Calculated properties

Gd2S3-type Sc2O3 by DFT (r2SCAN) -> calculated minimum vertical band gap 2.886 eV; vs expt.: Sc2O3 (Ia-3): band gap 6.0 eV (approximate)
trigonal Ba3STe2 in P-3m1, #164 by DFT-PBEsol (remark: without LO-TO splitting) -> maximum zone-center phonon frequency (no LO-TO splitting) 183 cm^-1
cubic Zr3Pt in Pm-3n, #223 by hybrid DFT (HSE06) -> bulk modulus B0 140 GPa
monoclinic MgC2 in C2/m, #12 by hybrid DFT (HSE06) -> calculated Eg 3.45 eV